Calculated properties

crystal; case; functional; remark; result
tetragonal (P42/nmc) ZrO2 with Al on 12.5% of the cation sites and compensating vacancies on 3.12% of the O sites; clamped to the polar phase's (001) plane at +2% biaxial strain, in its own lowest orientation, one quasi-random Zr28Al4O62 cell; r2SCAN+rVV10; the tetragonal cell is distorted, and is tetragonal only on average; "mean Z* of Al 3.14 e; mean Z* of Zr 5.23 e; mean Z* of O -2.56 e"
P21/c ZrO2 co-doped with 6.25% Al on the cation sublattice and 3.12% Cl on the anion sublattice; σ = 0, single SQS configuration, Zr30Al2O62Cl2; r2SCAN+rVV10; -; "mean Z* of Al 3.36 e; mean Z* of Zr 5.26 e; mean Z* of O -2.62 e; mean Z* of Cl -1.11 e"